First-principles data

Calculations on the Al vacancy on Al-terminated D019 Al3Y(10-11) (ideal cut, lowest-energy termination) with r²SCAN (remark: not checked against measurements; uses lower magnetic states in which it wasn't relaxed; this ideal face wouldn't be stable in equilibrium) yield an effective formation energy (against the bulk, stoichiometric crystal at 300 °C) of 0.25 eV.

With rev-vdW-DF2, we obtain for the decomposition of adsorbed Mo(N(CH₃)₂)4 to adsorbed Mo(CH₃NCH₂)(N(CH₃)₂)3 and adsorbed H on molybdenum (110) precovered with 9.1 carbon atoms per square nanometer (1.75 nm² cell) (remark: this method missed its lab check on clean surfaces' barriers; the surface itself rearranges; the layer rearranges into a lower form than its reference; the layer has a lower arrangement that the search missed; counts from the reactant's rearranged layer; may include a further rebuilding of the surface) a reverse activation barrier from the separately adsorbed products of 1.46 eV.

Calculations on a C atom (bonded to 3 H and Al; one of 5 alike) of intact adsorbed Al2Me6 on SiO₂(101) (α-cristobalite, single SiOH: 4.9 nm⁻²) (coverage 0.61 per nm²) with PBEsol ΔSCF on r²SCAN+rVV10 geometries (remark: its lab check passed, but had no case like this; partly dissociated, with a bond stretched by over 18%) yield a core-level C 1s binding energy (from the vacuum level of the adsorbate-free surface, calibrated to one measured line) of 288.77 eV.

Calculations on the Br-loss step TiNBr(a) → TiN(a) + Br(a) on the N/Ti-terminated TiN(100) slab with RPBE//rev-vdW-DF2 (remark: this method puts whole depositions too far uphill) yield a reaction energy (each species adsorbed separately) of 1.04 eV.

Calculations on an adlayer of Me-amd on Al/Co-terminated CoAl(110) (0.91 nm² cell, Me-amd: N,N'-dimethylacetamidinate) with rev-vdW-DF2 (remark: not checked against measurements) yield a mean formation energy per adsorbate (1.1 per nm², against CH4(g), NH3(g) and H2(g)) of 2.82 eV, a mean formation energy per adsorbate (2.2 per nm², against CH4(g), NH3(g) and H2(g)) of 2.83 eV, a mean formation energy per adsorbate (3.3 per nm², against CH4(g), NH3(g) and H2(g)) of 3.13 eV and a mean formation energy per adsorbate (4.4 per nm², against CH4(g), NH3(g) and H2(g)) of 3.75 eV.

Calculations on ion-pair production in the gas phase (e + Rh(NH₂)(OAc)₂ → Rh(OAc)₂⁺ + NH₂⁻ + e) with PBE0-D3(BJ)//ωB97X-D3(BJ) (remark: not checked against measurements; a ground state's spin is unsure) yield a thermochemical threshold energy at 0 K of 9.80 eV.

Calculations on a surface Ru atom (bonded to H and 9 Ru; 1.2 Å below the adsorbate-free surface's top heavy atom) beside intact adsorbed GaMe3 on Ru(0001)-(2×2) with 0.25 ML of O in hcp sites (coverage 0.99 per nm²) with r²SCAN ΔSCF on r²SCAN+rVV10 geometries (remark: its lab check passed, but had no case like this; at best metastable, as a reacted form is lower) yield a core-level Ru 3d5/2 binding energy (from the Fermi level, calibrated to one measured line) of 279.58 eV, a core-level Ru 3d5/2 binding-energy shift (relative to the substrate's own line) of -0.41 eV, an initial-state part of the Ru 3d5/2 shift (relative to the substrate's own line) of -0.38 eV and a final-state (screening) part of the Ru 3d5/2 shift (relative to the substrate's own line) of -0.03 eV.

Calculations on aminated m-HfO₂(001) (initially 3.8 μ-NH₂ nm⁻² and 3.8 μ-OH nm⁻²) at an adsorbed HCl coverage of 3.8 nm⁻² (1.05 nm² cell) with r²SCAN+rVV10 (remark: a rebuilt layer, which a real surface needn't reach; from a provisional projection; the starting surface has a lower form) yield a mean ICOHP of the intact back bonds to N, O before the modification (surface Hf bonded to 1 Cl of the added atoms) of -4.70 eV and a mean ICOHP of the intact back bonds to N, O after the modification (surface Hf bonded to 1 Cl of the added atoms) of -4.68 eV.

Calculations on the CHF₂CF₂OCHCF₃⁻ + H dissociation channel of electron attachment to an isolated CF₃CH₂OCF₂CHF₂ molecule (parent molecule: 1,1,2,2-tetrafluoroethyl 2,2,2-trifluoroethyl ether) with r²SCAN-D4//ωB97X-D3(BJ) (remark: not checked against measurements) yield a thermochemical threshold energy at 0 K of 2.04 eV.

With binary-encounter-Bethe (BEB) theory on Hartree-Fock orbitals with an ωB97M-V threshold, we obtain for gaseous MoCpH(CO)3 (name: tricarbonyl(cyclopentadienyl)hydridomolybdenum) (remark: not checked against measurements; Hartree-Fock's electronic state may differ from DFT's) a total electron-impact ionization cross section at 50 eV of 21.0 Å², a total electron-impact ionization cross section at 70 eV of 22.9 Å², a total electron-impact ionization cross section at 100 eV of 22.8 Å², a total electron-impact ionization cross section at 200 eV of 18.7 Å², a total electron-impact ionization cross section at 500 eV of 11.3 Å² and a total electron-impact ionization cross section at 1000 eV of 6.96 Å².

With RPBE-D3//r²SCAN+rVV10, we obtain for AlCl3 adsorbed on Si(100)-(2×1), with one Br on each dimer atom (coverage 0.85 per nm², intact) (remark: not checked against measurements; counts from the monomer, though the vapour can be largely dimers) an adsorption energy (negative if bound) of -0.41 eV.

With r²SCAN+rVV10, we obtain for the reaction SiCl2(g) → SiCl2* (addition to dangling bonds; the Si atom bridges the two sites) at an atom of a step's edge and the lower terrace's nearest (bare Si and bare C) on otherwise H-covered 4H-SiC(000-1) with bilayer steps (2.62 nm² cell) (remark: one of the step's bonds has already formed) a zero-point correction to the adsorption energy before reaction of 0.05 eV.

Calculations on a Si dangling bond (backed by three Si) near the interface of HfO2 on Si(001) (0.6 Å into the Si from interface 1, the upper (001) face of Si against HfO2, total charge 0, reaction: Si• + H2 → Si-H + H) with r²SCAN (remark: one path at one site in one model; the released atom ends up bonded, not free; only H's modes are counted; the same calculation in HSE06 missed its lab check) yield a zero-point correction to the forward barrier (with hydrogen) of -0.147 eV, a zero-point correction to the forward barrier (with deuterium) of -0.104 eV, a zero-point correction to the reverse barrier (with hydrogen) of -0.131 eV, a zero-point correction to the reverse barrier (with deuterium) of -0.093 eV, a zero-point correction to the reaction energy (with hydrogen) of -0.016 eV and a zero-point correction to the reaction energy (with deuterium) of -0.011 eV.

With RPBE on r²SCAN geometries, we obtain for a substitutional germanium impurity at the scandium site in Al₃Sc (space group Pm3̄m, No. 221) (remark: not checked against measurements) a solution energy (against bulk Ge and bulk Sc) of 2.96 eV.

With HSE, we obtain for the F adatom on the S side of free-standing monolayer Janus 2H-MoSSe (remark: such values missed their lab check) a transition level above valence band (+1/0) of 1.05 eV, a transition level below conduction band (+1/0) of 1.05 eV, a transition level relative to the vacuum level (+1/0) of -5.01 eV, a transition level above valence band (0/-1) of 1.58 eV, a transition level below conduction band (0/-1) of 0.52 eV and a transition level relative to the vacuum level (0/-1) of -4.49 eV.

With r²SCAN, we obtain for a single Al impurity atom in a borosilicate glass of composition four B to 15 Si (charge +2, mean over cells' lowest sites) (remark: this method missed its lab check; the glass is a bond-switching model) a distance from Al to its nearest atom of 1.77 Å.

With r²SCAN + spin-orbit coupling, we obtain for LaRhSn (space group P6̄2m, No. 189) (r2SCAN structure) a product ρλ of resistivity and mean free path (constant mean free path, along a) of 23.7 ×10⁻¹⁶ Ω m², a product ρλ of resistivity and mean free path (constant mean free path, along c) of 17.4 ×10⁻¹⁶ Ω m² and a product ρλ of resistivity and mean free path (constant mean free path, from the conductivity's mean over directions) of 21.1 ×10⁻¹⁶ Ω m².

With r²SCAN + T-matrix and Boltzmann transport, we obtain for Sn on Zn's site in wurtzite ZnO (space group P63mc) (charge +2, no free-carrier scattering, 1e20 defects/cm³) (remark: this method missed its lab check on dopants that give free carriers; the defect's scattering is probably a little low; the change in the bonds probably reaches beyond the atoms calculated; the longest shear waves are probably too slow) a mean phonon-defect scattering rate (0.5 THz) of 0.065 ns⁻¹ and a mean phonon-defect scattering rate (1 THz) of 0.93 ns⁻¹.

With B2GP-PLYP-D3(BJ)//ωB97X-D3(BJ), we obtain for the gas-phase dissociative ionization e⁻ + Al(iPr)Cl → Al(iPr) + Cl⁺ + 2 e⁻ (remark: not checked against measurements) a thermochemical threshold energy at 0 K of 16.58 eV.

Calculations on an In atom (bonded to 5 O; 3.85 Å from the defect) at an O vacancy (charge 0; the missing O was bonded to 1 In and 3 Zn; nearest metals In at 1.2 Å, Zn at 2.0 Å, Zn at 2.4 Å, Zn at 2.8 Å and Zn at 3.3 Å) in amorphous indium gallium zinc oxide with an atomic ratio of In:Ga:Zn = 3:1:1 with r²SCAN (remark: not checked against measurements; a learned potential made the glass; with the core hole its sign may differ) yield an initial-state In 1s binding-energy shift (relative to its element's mean in the defect-free film) of -0.23 eV and an initial-state In 1s binding-energy shift (relative to the same atom without the defect) of -0.40 eV.

Calculations on N on O's site in amorphous InGaZnO4 (mean over sites) with DD-PBE0 (remark: a learned potential made the glass; not checked against measurements, and a related check on crystals missed; a single hole may be bound too weakly) yield a transition level below conduction band (+1/0) of 1.44 eV, a transition level below conduction band (0/-1) of 1.22 eV, a transition level above valence band (+1/0) of 1.99 eV and a transition level above valence band (0/-1) of 2.22 eV.

With r²SCAN, we obtain for a substitutional ruthenium impurity at the zirconium site in baddeleyite (ZrO₂) (net spin 2 μB at charge 0 and 1 μB at charge -1) (remark: the host also self-traps holes; such barriers missed their lab check, and real ones can be far lower) a Marcus capture barrier (hole capture at charge -1) of 0.76 eV.

Calculations on the reaction [Ga(C₂H₄NO₂)(H₂O)₄]²⁺ + C₂H₄NO₂⁻ ⇌ [Ga(C₂H₄NO₂)₂(H₂O)₂]⁺ + 2 H₂O in aqueous solution (ligand, in any protonation state: glycinate) with r²SCAN-D4/SMD//B3LYP-D4 with 12 explicit outer waters (remark: the same calculation in ωB97M-V/SMD missed its lab check; the method's mean absolute error on like measurements is 1.9 log units) yield a log10 of the binding constant at 25 °C of 7.7.

With r²SCAN ΔSCF on r²SCAN+rVV10 geometries, we obtain for an F atom (in F3S, which has no bond to the surface; bonded to S; one of 3 alike) of reacted SF6 (split into F3S (with no bond to the surface) and 3 × F (on Cu)) on Cu(111) (clean surface) (coverage 1.14 per nm²) (remark: not checked against measurements; other products may be lower; a charge-transfer final state, so the main line may lie higher) a core-level F 1s binding-energy shift (relative to F bonded to S in gaseous SF6, after adding the adsorbate-free surface's work function) of -2.50 eV and a final-state (screening) part of the F 1s shift (relative to F bonded to S in gaseous SF6, after adding the adsorbate-free surface's work function) of -3.13 eV.